Calculated properties

Within GGA-PBEsol, a neutral Y monovacancy (5-fold site) in CS₃Te₃Y₈ (R3̄m) (relative to the pure elements, supercell of 30 atoms) is found to have a formation energy of 2.2 eV. Within MACE-MPA-0 (machine-learned potential), a neutral C monovacancy in CN₂O₂Y₂ (P6₃/mmc) (relative to the pure elements, supercell of 42 atoms) is found to have a formation energy of 3.0 eV. Neutral As on the B site (next to 1 P) in AsB₆P₃Sb₂ (Cm) (relative to the pure elements, supercell of 36 atoms) was studied in LDA (remark: doubtful: it includes the strain energy of another functional's geometry), where its formation energy equals 3.0 eV. A neutral Ca vacancy (site 2 of 2) in Ca2IrB (R3m) (28-atom cell, from the pure elements) was studied in vdW-DF (remark: doubtful: it includes the strain energy of another functional's geometry), where its formation energy equals 1.7 eV.